## Sr2Rh3AgSn4 (P-4m2)
r2SCAN meta-GGA results
interband ε_2 at 0.5 eV: 97
interband ε_2 at 0.75 eV: 48
interband ε_2 at 1 eV: 29
interband ε_2 at 1.25 eV: 21
interband ε_2 at 1.5 eV: 13
interband ε_2 at 2 eV: 11

## Be13Ce (#226)
r2SCAN meta-GGA results
reflectance at 450 nm: 50 %
reflectance at 550 nm: 46 %
reflectance at 633 nm: 48 %
reflectance at 650 nm: 48 %